Calculated properties

[r2SCAN+rVV10] As2Rb3 [C2/c]: enthalpy of formation = -0.51 eV atom⁻¹
[DFT (r2SCAN)] Cs2H6O6Pb [R-3]: distance to the convex hull = 0.0 meV atom⁻¹, cohesive energy = 3.59 eV atom⁻¹, crystallographic density Dx = 4.78 g/cm^3, formation energy per atom including spin-orbit coupling = -1.227 eV atom⁻¹
[hybrid DFT (HSE06)] O8VW2Y [P2/c]: largest unsigned sphere-projected magnetic moment among vanadium sites = 1.62 μB, largest unsigned sphere-projected magnetic moment among tungsten sites = 0.40 μB
[DFT (r2SCAN)] MgO24P6Zr4 [Pc]: dNN(P–O) = 1.51 Å, dNN(Mg–O) = 1.99 Å, dNN(Zr–O) = 1.99 Å
[DFT (r2SCAN)] AuZn3Zr [P21/m]: R(450 nm) = 50 %, R(550 nm) = 47 %, R(633 nm) = 53 %, R(650 nm) = 55 %
[DFT (r2SCAN)] IrOsSc2 [Fm-3m]: 400–700 nm absorption cross section per volume of a sphere in water in the small-particle limit = 15 μm²/μm³, 700–1350 nm absorption cross section per volume of a sphere in water in the small-particle limit = 8.2 μm²/μm³
[DFT (r2SCAN)] O6RuScY [P-31c]: μ_0M_s = 0.21 T, electron spin polarisation at εF = 100 %
[DFT (r2SCAN)] Au3La3Ni [Imm2]: ε2 at 0.5 eV excluding the intraband (Drude) term = 64, ε2 at 0.75 eV excluding the intraband (Drude) term = 58, ε2 at 1 eV excluding the intraband (Drude) term = 39, ε2 at 1.25 eV excluding the intraband (Drude) term = 27, ε2 at 1.5 eV excluding the intraband (Drude) term = 20, ε2 at 2 eV excluding the intraband (Drude) term = 14
[DFT (r2SCAN)] Ag4F7In [P-1]: electron effective mass = 0.56 m_0
[hybrid DFT (HSE06)] BrCa2ClF2 [P4mm]: calculated minimum direct band gap = 6.79 eV, calculated energy gap including spin-orbit interaction = 6.62 eV, calculated Eg^dir (with SOC) = 6.62 eV
[DFT (r2SCAN)] La4PtRh3 [Pmm2]: La 5d projected DOS at the Fermi level (states/eV per La atom) = 0.46, La 4f projected DOS at the Fermi level (states/eV per La atom) = 0.048, Rh 4d projected DOS at the Fermi level (states/eV per Rh atom) = 0.14, Pt 5d projected DOS at the Fermi level (states/eV per Pt atom) = 0.066
[DFT (r2SCAN)] Mg3N6TaTi2 [C2/m]: elastic modulus c46 = 31.9 GPa
[r2SCAN+rVV10 shifted to the HSE06 gap] GaLuSe2 [R-3m]: ordinary refractive index at 589 nm = 3.24, refractive index for 589 nm light polarised parallel to the c-axis = 3.42
[DFT (r2SCAN)] SrIrP [P213]: CIELAB lightness L* = 75, CIELAB a* = -6, yellowness (b*) = -3, C* = 7
[DFT (r2SCAN)] MgRhSc2 [P4/mmm]: occupation n_3d per Sc atom = 1.9, occupied Sc 3d band centre relative to EF = -1.96 eV, occupation n_4d per Rh atom = 8.4, occupied Rh 4d band centre relative to EF = -3.03 eV
[DFT (r2SCAN)] CCoSc2Zn [P4/mmm]: 400–700 nm absorption cross section per volume of a sphere in water in the small-particle limit = 14 μm²/μm³, 700–1350 nm absorption cross section per volume of a sphere in water in the small-particle limit = 7.8 μm²/μm³
[hybrid DFT (HSE06)] Ba5OSb2Se [P4/mmm]: calculated E_gap = 1.14 eV
[r2SCAN+U+rVV10] Cl2CuFeI2 [C2]: distance to the convex hull = 135 meV atom⁻¹, crystallographic density Dx = 4.06 g/cm^3, formation energy per atom including spin-orbit coupling = -0.552 eV atom⁻¹
[r2SCAN+rVV10] C12H18N8O6 [P-1]: Pugh's ductility index (B/G) = 3.05, longitudinal elastic wave velocity (vl) = 3.83 km/s, transverse wave speed cT = 1.83 km/s, average elastic wave velocity vm = 2.06 km/s, Debye temperature TD = 299 K, minimum lattice thermal conductivity = 0.99 W/(m·K)
[DFT (r2SCAN)] CuIrLaZn [R3m]: unscreened free-carrier plasma energy ħω_p = 4.22 eV, lowest principal unscreened plasma frequency = 3.30 eV, energy of the lowest-lying plasmon = 12.41 eV, −ε′/ε″ (633 nm) = 0.26, solar absorptance of an opaque sample = 41 %, visible transmittance T_vis at a film thickness of 10 nm = 26 %
[r2SCAN+rVV10 shifted to the HSE06 gap] C8H20ClLiO8 [C2/c]: static index of refraction (electronic only) = 1.53, electronic dielectric constant = 2.35, 589 nm refractive index = 1.54, static electronic birefringence = 0.018, Δn at 589 nm = 0.018, V-number = 78
[r2SCAN+rVV10] magnesium indium sulfide [P-1]: electron effective mass me* (4° off the b-axis) = 0.22 m_0, electron effective mass at 21° from [10−1] = 0.24 m_0, electron effective mass at 15° from [101] = 0.25 m_0
[r2SCAN+U+rVV10] NaScCrCl6 [C2/c]: occupation n_3d per Sc atom = 1.5, occupation n_3d per Cr atom = 4.6, chromium 3d band centre (filled states only, valence band top at zero) = -2.05 eV, occupation n_3p per Cl atom = 5.5, chlorine 3p band centre (filled states only, valence band top at zero) = -3.87 eV
[DFT (r2SCAN)] AuHo3O6 [P-1]: average volume of holmium atoms by Bader partitioning = 12.9 Å^3, average volume of gold atoms by Bader partitioning = 17.2 Å^3, average volume of oxygen atoms by Bader partitioning = 12.8 Å^3
[DFT (r2SCAN)] ZrSiSb [P4/nmm] (remark: metallic, and in good metals electrons carry most of the heat): Pugh's ductility index (B/G) = 1.28, longitudinal elastic wave velocity (vl) = 5.92 km/s, transverse wave speed cT = 3.67 km/s, average elastic wave velocity vm = 4.04 km/s, Debye temperature TD = 441 K, minimum lattice thermal conductivity = 0.99 W/(m·K)
[DFT (r2SCAN)] Ag2SbY5 [I4/mcm]: real part of the dielectric function at 633 nm = -4.3, ε″(633 nm) = 12
[r2SCAN+rVV10] Ge3Te5Y8 [R-3m]: calculated E_gap = 0.00 eV
[DFT (r2SCAN)] InScSr [P63/mmc]: ε2 at 0.5 eV excluding the intraband (Drude) term = 22, ε2 at 0.75 eV excluding the intraband (Drude) term = 36, ε2 at 1 eV excluding the intraband (Drude) term = 37, ε2 at 1.25 eV excluding the intraband (Drude) term = 41, ε2 at 1.5 eV excluding the intraband (Drude) term = 25, ε2 at 2 eV excluding the intraband (Drude) term = 14
[r2SCAN+rVV10] KP3Rb [Fmmm]: conduction-band effective mass along c = 0.36 m_0, effective electron mass in the b direction = 1.0 m_0, electron effective mass along [100] = 2.1 m_0
[DFT (r2SCAN)] MgSr2Zn2 [C2/c]: CIELAB lightness L* = 89, CIELAB a* = -3, yellowness (b*) = 11, C* = 11
[r2SCAN+U] Sr2Cu2CoAlO7 [Ima2]: magnitude of the Cu quadrupole coupling constant = 48.7 MHz, highest Cu NQR frequency = 24.3 MHz, electric field gradient (EFG) Vzz at cobalt nuclei = -7.62 ×10²¹ V/m², asymmetry parameter of the electric field gradient at Co = 0.70, magnitude of the Co quadrupole coupling constant = 77.4 MHz, highest Co NQR frequency = 15.7 MHz
[DFT (r2SCAN)] AgAlIrLa2 [P21/m]: mean net atomic charge of La from Bader analysis = 1.35 e, mean net atomic charge of Ir from Bader analysis = -2.10 e, mean net atomic charge of Ag from Bader analysis = -1.53 e, mean net atomic charge of Al from Bader analysis = 0.92 e